| formula | system | theory | d$_{min}$(Ru–Ru) [angstrom] | maximum bond distance r$_{max}$(Ru–Ru) [angstrom] |
|---|---|---|---|---|
| pristine ruthenium (10$\bar{1}$0) substrate | surface Ru atom (bonded to 12 Ru; 2.2 Å below the surface's top heavy atom; one of 8 alike) | r2SCAN+rVV10 | 2.59 | 2.72 |